* CaI2 (R-3m), neutral Ca vacancy, 36-atom cell: r2SCAN+rVV10 total spin moment per cell 1.999 μB, largest local spin magnetic moment μ<sub>spin</sub> 0.257 μB
* Ca<sub>2</sub>RuH<sub>6</sub> (Fm-3m, cubic), Li-for-Ca substitution (LiCa), 1 in 8: RS-DDH total spin moment per cell 1 μB, largest local spin magnetic moment μ<sub>spin</sub> 0.258 μB
* scheelite-type CaMoO<sub>4</sub> (I4<sub>1</sub>/a, tetragonal), Al-for-Mo substitution (AlMo), 12.5% Al: GGA-PBEsol total spin moment per cell 3 μB, largest local spin magnetic moment μ<sub>spin</sub> 0.539 μB
* MgSc2HfO6 (R3), neutral Sc-on-Hf antisite, 40-atom cell: GGA-PBEsol total spin moment per cell 0.998 μB, largest local spin magnetic moment μ<sub>spin</sub> 0.099 μB
* HfGeO<sub>4</sub> (I4<sub>1</sub>/amd, tetragonal), Ga-for-Ge substitution (GaGe), 1 in 8: WC total spin moment per cell 0.973 μB, largest local spin magnetic moment μ<sub>spin</sub> 0.121 μB
* CsBi<sub>2</sub>Br<sub>7</sub> (P-1, triclinic), Sn-for-Bi substitution (SnBi) (site 2 of 2), 1 in 8: LDA total spin moment per cell 1 μB, largest local spin magnetic moment μ<sub>spin</sub> 0.309 μB
* post-perovskite MgGeO<sub>3</sub> (Cmcm, orthorhombic), Ir-for-Mg substitution (IrMg), 1 in 6: TASK total spin moment per cell 1 μB, largest local spin magnetic moment μ<sub>spin</sub> 0.779 μB
* FeB2O4 (C2/c), neutral B-on-Fe antisite, 28-atom cell: r2SCAN+rVV10 (remark: not the ground state) total spin moment per cell 11 μB, largest local spin magnetic moment μ<sub>spin</sub> 3.575 μB
* galena (PbS) (Fm-3m, cubic), Se-for-Pb substitution (SePb), 1 in 16: LAK total spin moment per cell 2 μB, largest local spin magnetic moment μ<sub>spin</sub> 0.739 μB
* GaAl<sub>6</sub>N<sub>7</sub> (Imm2, orthorhombic), C-for-N substitution (CN) (site 1 of 4), 14.3% C: r²SCAN (remark: doubtful) total spin moment per cell 0.250 μB, largest local spin magnetic moment μ<sub>spin</sub> 0.079 μB
* Zn<sub>8</sub>S<sub>3</sub>Te<sub>5</sub> (Pm, monoclinic), neutral Zn vacancy defect (VZn) (site 8 of 8), 32-atom cell: GGA-PBEsol (remark: doubtful) total spin moment per cell 0.378 μB, largest local spin magnetic moment μ<sub>spin</sub> 0.076 μB
* La<sub>3</sub>CuGeS<sub>7</sub> (P6<sub>3</sub>, hexagonal), P-for-S substitution (PS) (site 2 of 3), 1 in 14: LDA (remark: doubtful: the moment doesn't fit the electron count, so bands are partly filled on this k-mesh) total spin moment per cell 0.731 μB, largest local spin magnetic moment μ<sub>spin</sub> 0.347 μB
* tetragonal SrHfO<sub>3</sub> (I4/mcm, tetragonal), Rb-for-Sr substitution (RbSr), 1 in 8: LDA (remark: doubtful) total spin moment per cell 0.024 μB, largest local spin magnetic moment μ<sub>spin</sub> 0.002 μB
* BeY3CrS7 (P63), neutral Cu interstitial, 24-atom cell: r²SCAN (remark: not the ground state) total spin moment per cell 7 μB, largest local spin magnetic moment μ<sub>spin</sub> 3.193 μB
* In<sub>2</sub>Ga<sub>2</sub>SSe<sub>3</sub> (Pm, monoclinic), neutral Ga vacancy defect (VGa) (next to 1 Ga, 2 S and 1 Se), 32-atom cell: LDA (remark: doubtful) total spin moment per cell 0.031 μB, largest local spin magnetic moment μ<sub>spin</sub> 0.003 μB
* PrSF (P4/nmm, tetragonal), O-for-F substitution (OF), 12.5% O: LDA total spin moment per cell 15 μB, largest local spin magnetic moment μ<sub>spin</sub> 1.896 μB
* Ag<sub>2</sub>Ga<sub>2</sub>STe<sub>3</sub> (C2, monoclinic), Sb-for-Te substitution (SbTe) (site 1 of 2), 1 in 12: r2SCAN+D4 total spin moment per cell 1 μB, largest local spin magnetic moment μ<sub>spin</sub> 0.256 μB
* Al<sub>2</sub>Te<sub>2</sub>ClI (Cm, monoclinic), neutral Cl vacancy defect (VCl), 36-atom cell: r2SCAN+D3(BJ) total spin moment per cell 1 μB, largest local spin magnetic moment μ<sub>spin</sub> 0.349 μB
* NaMg7C12 (C2/m), close pair: GGA-PBEsol (remark: doubtful) total spin moment per cell 0.443 μB, largest local spin magnetic moment μ<sub>spin</sub> 0.022 μB, pair interaction energy E<sub>int</sub> (negative values indicate attraction) -0.038 eV
* chalcopyrite MgSiAs2 (I-42d), V substituting for Mg, 1 in 10: LDA total spin moment per cell 3.001 μB, largest local spin magnetic moment μ<sub>spin</sub> 2.294 μB
* InGa<sub>2</sub>TeSe<sub>2</sub> (P3m1, trigonal), Bi-for-Te substitution (BiTe) (site 2 of 2), 1 in 8: r2SCAN+D3(BJ) (remark: doubtful: the moment doesn't fit the electron count, so bands are partly filled on this k-mesh) total spin moment per cell 0.556 μB, largest local spin magnetic moment μ<sub>spin</sub> 0.150 μB
* Cs<sub>2</sub>VBr<sub>6</sub> (Fm-3m, cubic), In-for-vanadium substitution (In<sub>V</sub>), 1 in 4: HLE16 total spin moment per cell 2 μB, largest local spin magnetic moment μ<sub>spin</sub> 1.788 μB
* Ga<sub>8</sub>Te<sub>3</sub>Se<sub>5</sub> (P3m1, trigonal), Sb-for-Se substitution (SbSe) (site 5 of 5), 6.67% Sb: rev-vdW-DF2 (remark: doubtful) total spin moment per cell 0.108 μB, largest local spin magnetic moment μ<sub>spin</sub> 0.020 μB
* KBaSb (F-43m, cubic), Si-for-Sb substitution (SiSb), 1 in 8: SCAN+rVV10 total spin moment per cell 1 μB, largest local spin magnetic moment μ<sub>spin</sub> 0.182 μB
* 4H-SiC, Cd-for-Si substitution (CdSi) (site 2 of 2), 1 in 16: HSE total spin moment per cell 0.000 μB, largest local spin magnetic moment μ<sub>spin</sub> 0.000 μB
* moganite (SiO<sub>2</sub>), Yb-for-Si substitution (YbSi) (site 2 of 2), 1 in 12: r2SCAN+D4 total spin moment per cell 2 μB, largest local spin magnetic moment μ<sub>spin</sub> 1.121 μB
* Ga<sub>5</sub>AlP<sub>5</sub>Sb (Pmm2, orthorhombic), neutral Ga antisite on the P site (GaP) (site 2 of 5), 24-atom cell: GGA-PBEsol (remark: doubtful) total spin moment per cell 0.323 μB, largest local spin magnetic moment μ<sub>spin</sub> 0.051 μB
* Pt5NiP (P4/mmm), Fe substituting for Ni, 1 in 4: GGA-PBEsol (remark: doubtful: the cells may be in different spin or electronic states, so their differences needn't come from the stated change) total spin moment per cell 5.603 μB
* ZnSe, Ni-for-Zn substitution (NiZn), 6.25% Ni: AK13 total spin moment per cell 2 μB, largest local spin magnetic moment μ<sub>spin</sub> 1.318 μB
* SrB<sub>2</sub>MnO<sub>6</sub> (R-3, rhombohedral), N-for-O substitution (NO), 1 in 24: r²SCAN total spin moment per cell 11 μB, largest local spin magnetic moment μ<sub>spin</sub> 2.674 μB
* MgZnGa<sub>4</sub>O<sub>8</sub> (C2/m, monoclinic), neutral Ga vacancy defect (VGa) (6-fold site), 28-atom cell: r2SCAN+D3(BJ)-ATM total spin moment per cell 3 μB, largest local spin magnetic moment μ<sub>spin</sub> 0.555 μB
* BaSi<sub>2</sub> (P4<sub>3</sub>32, cubic), Be-for-Si substitution (BeSi), 6.25% Be: GGA-PBEsol (remark: doubtful: the moment doesn't fit the electron count, so bands are partly filled on this k-mesh) total spin moment per cell 0.889 μB, largest local spin magnetic moment μ<sub>spin</sub> 0.108 μB